{"formula": "SiO2 on Si(001) (model 3)", "case": "Si dangling bond (backed by three Si, a centre of the Pb family) near the interface, 0.9 Å into the Si from interface 1, total charge 0, reaction: Si-H + HCl → Si-Cl + H2", "xc": "RPBE", "remark": "one path at one site in one model; not checked against measurements", "forward activation energy [eV]": 0.81, "activation energy of the reverse reaction [eV]": 1.59, "energy of the final state relative to the initial state [eV]": -0.77}